DFT results

When rock-salt TiN (+0.75% (001) biaxial strain) is calculated with PBE+D3(BJ)-ATM, the density of states within about 0.2 eV of the Fermi level is 0.420 states/eV per atom, the mean Fermi velocity is 7.064 10⁵ m/s, the energy relative to the unstrained cell is 2.161 meV/atom and the mean in-plane stress, positive in tension is 4.925 GPa. We ran DFT (PBE) on Co12 Ge7 Lu2 (space group P-6, #174) and found that its formation energy is -0.33 eV/atom.